First-principles data

With r2SCAN+D3(BJ), we obtain for TaPt4S7Se3 (P3m1) an energy of formation of -0.59 eV/atom.
With r²SCAN, we obtain for AgCoNi6 (P2/m, monoclinic) an energy of formation of 0.18 eV/atom.
With LDA, we obtain for YAlI (P-3m1) (remark: doubtful: it includes the strain energy of another functional's geometry) an energy of formation of -1.23 eV/atom.
With r²SCAN, we obtain for Al3O2Sc9 (P-3m1, trigonal) an energy of formation of -1.20 eV/atom.
Calculations on MnRbSe2 (C2/c, monoclinic) with GGA-PBEsol yield an energy of formation of -0.74 eV/atom.
Calculations on Br6CoPt (C2/m, monoclinic) (moments aligned ferromagnetically) with HSE (remark: doubtful: it includes the strain energy of another functional's geometry) yield an energy of formation of -0.65 eV/atom.
With PET-OMat-S (machine-learned potential), we obtain for Ge2Rh2U (P4/nmm, tetragonal) (remark: not the ground state) an energy of formation of -0.54 eV/atom.
Calculations on OPbZr3 (Cmcm, orthorhombic) with LDA (remark: doubtful: it includes the strain energy of another functional's geometry) yield an energy of formation of -1.37 eV/atom.
With rev-vdW-DF2, we obtain for Hf2S5TaTe (Cm, monoclinic) an energy of formation of -1.37 eV/atom.
Calculations on ordered Sb2S0.5Se2.5 (C2/m, monoclinic) with r²SCAN yield an energy of formation of -0.21 eV/atom.
With MACE-MPA-0 (machine-learned potential), we obtain for ordered MnGa0.5Al0.5 (P4/mmm, tetragonal) an energy of formation of -0.21 eV/atom.
With SCAN, we obtain for AgSiY (P-62m, hexagonal) (remark: doubtful: it includes the strain energy of another functional's geometry) an energy of formation of -0.67 eV/atom.